Calculated properties

[HSE06] H interstitial near the amorphous HfO2/amorphous InGa3Zn2O8 interface, 1.4 Å into the amorphous InGa3Zn2O8 from interface 1, bonded to 1 O at charge +1, bonded to 1 In + 1 Zn at charge -1 (remark: one site in one model; this method missed its lab check): A_iso(1H) of the atom with the highest spin population, q = 0 = 1195.7 MHz